First-principles data

## O vacancy with 2 of its neighboring O swapped for 2 N, near the a-SiO2/a-InGaZnO4 interface, 2.2 Å into the a-InGaZnO4 from interface 1
r²SCAN results
remark: one site in one model; the glass itself may hold the carrier; the same calculation in HSE06 missed its lab check
(+2/+1) charge transition level above the VBM of amorphous InGaZnO4: 0.48 eV
(+1/0) charge transition level above the VBM of amorphous InGaZnO4: 0.82 eV

## wz-AlN:Ca,Ti with 16.7% Ca and 16.7% Ti as percentages of all cation sites, (0001) film, in-plane biaxial strain 0%, a single quasi-random Al32Ca8Ti8N48 configuration, best (lowest) unconstrained path found for reversing P in 48 f.u.
LDA results
remark: not checked against measurements
ΔE_sw (switching barrier): 51.3 meV per formula unit

## a-In-Ga-O (cation ratio In:Ga = 1:2), O atom (bonded to 2 In and 1 Ga; 3.53 Å from the defect) at interstitial H (charge -1; as H on metal; nearest metals Ga at 1.6 Å, Ga at 1.8 Å, Ga at 2.9 Å, Ga at 3.1 Å and In at 3.2 Å)
HSE06 on r2SCAN geometries results
remark: such values missed their lab check; a learned potential made the glass; usually not the lowest form at this charge; includes a lasting rearrangement of the glass
¹⁷O NMR quadrupolar coupling parameter C_Q: 5.01 MHz

## reaction Rh(C2H4)2(acac)* → Rh(C2H4)(acac)* + C2H4* on Rh(111) precovered with 6.4 CH3 per nm², 1.57 nm² cell, acac: acetylacetonate
harmonic transition-state theory on optB88-vdW//rev-vdW-DF2 results
remark: the same calculation in rev-vdW-DF2 missed its lab check on clean surfaces' barriers; a lower path may have been missed; DFT didn't follow the whole path; may be too fast, as any rise to the separated fragments isn't counted
200 °C forward rate constant, log10(k/s⁻¹): -2.6
300 °C forward rate constant, log10(k/s⁻¹): -0.2
400 °C forward rate constant, log10(k/s⁻¹): 1.5
log10(s_r) at 300 °C, with s_r the reactive sticking coefficient without blocking by the layer: -7.4

## a-Ga-Zn-O (cation ratio Ga:Zn = 2:1), Zn atom (bonded to 4 O; 3.68 Å from the defect) at an O vacancy holding one H (charge +1; as H on metal; the missing O was bonded to 3 Ga; nearest metals Ga at 1.6 Å, Ga at 2.2 Å, Ga at 2.7 Å, Zn at 3.2 Å and Ga at 3.5 Å)
r²SCAN results
remark: not checked against measurements; a learned potential made the glass; without the cell's charged background, about 0.2 eV higher per unit of positive charge; with the core hole its sign may differ
Zn 1s binding energy shift in the initial-state approximation, relative to the Zn mean in the pristine film: -0.48 eV
initial-state ΔBE(Zn 1s) vs. the same atom without the defect: -0.27 eV

## amorphous In-Ga-Zn-O (In:Ga:Zn = 2:3:1), O atom (neighbours Ga at 1.81 Å (which has 4 O), Ga at 1.85 Å (3 O), In at 2.24 Å (6 O); 3.26 Å from the defect) at an O vacancy (charge 0; the missing O was bonded to 1 In and 2 Ga; nearest metals Ga at 1.7 Å, Ga at 1.8 Å, In at 2.6 Å, In at 3.2 Å and Zn at 3.5 Å)
HSE06 on r2SCAN geometries results
remark: such values missed their lab check; a learned potential made the glass
¹⁷O NMR quadrupolar coupling parameter C_Q: 5.86 MHz
quadrupole asymmetry parameter η: 0.43

## scandium trialuminide [Pm-3m], random substitution of scandium by zirconium, concentration 48% on the scandium sublattice, 12.0 per 100 sites overall
PBEsol results
DOS at E_F: 0.31 states/(eV atom)

## clean Cu(100), surface Cu atom (bonded to 8 Cu, and to F of the adsorbate; 0.1 Å above the adsorbate-free surface's top heavy atom; one of 6 alike) beside reacted SF6 (split into F3S (with no bond to the surface) and 3 × F (on Cu)), adsorbate coverage of 0.99 per nm²
r2SCAN ΔSCF on r2SCAN+rVV10 geometries results
remark: its lab check passed, but had no case like this; other products may be lower
E_B(Cu 2p3/2) (E_F = 0, calibrated to one experimental line): 932.21 eV
Cu 2p3/2 core-level shift with respect to the substrate line: -0.59 eV
Cu 2p3/2 CLS in the initial-state approximation, relative to the substrate peak: -0.75 eV
screening component of the substrate-referenced copper 2p3/2 binding-energy shift: 0.16 eV

## polar Pca2_1 ZrO2(001) slab between the (110) faces of two tungsten electrodes shorted together, 8 cation planes thick, bcc W strained to fit the film, abrupt single-domain model, polarization counted from cubic fluorite, with 1/2 O removed and 1/2 N added for each outermost cation at its top interface, polarized away from the top interface, planes counted from the interface that the polarization points away from
r2SCAN+rVV10 results
remark: not checked against measurements
g(E_F) for cation layer 7: 0.0071 per eV per cation
g(E_F) for cation layer 8: 0.18 per eV per cation

## orthorhombic YF3 [Pnma], Re on Y's site
DD-RSH-CAM results
remark: this charge state isn't settled
nearest-neighbour Re–F distance, charge state +1: 1.94 Å
Re dopant offset from the lattice site at q = +1: 0.49 Å
nearest-neighbour Re–F distance, charge state 0: 1.98 Å
Re dopant offset from the lattice site at q = 0: 0.64 Å
nearest-neighbour Re–F distance, charge state -1: 2.38 Å
Re dopant offset from the lattice site at q = -1: 0.08 Å

## CH3 adsorbed on Mo(110) precovered with 1.1 PhMe per nm², 1.75 nm² cell
rev-vdW-DF2 results
remark: this method missed its lab check on clean surfaces
chemisorption or physisorption energy (negative if bound): -2.66 eV

## non-crystalline ZrSiO4, one triplet O2 molecule, most stable site in a single supercell, center 2.52 Å from the nearest unperturbed host atom, shortest guest–host distance d(O–O) = 2.63 Å, static
r2SCAN+rVV10 results
remark: a learned potential made the glass; bonds of the glass change; the search can miss sites where the gas takes an electron or reacts
harmonic wavenumber ν̃ of the highest-frequency guest mode in a rigid glass matrix: 1600 cm-1
2nd highest harmonic eigenfrequency of the guest with the glass immobilised: 220 cm-1
harmonic wavenumber ν̃ of the 3rd highest guest mode in a rigid glass matrix: 200 cm-1
ω_harm of the guest (4th highest mode, fixed host): 130 cm-1
ω_harm of the guest (5th highest mode, fixed host): 90 cm-1
ω_harm of the guest (6th highest mode, fixed host): 70 cm-1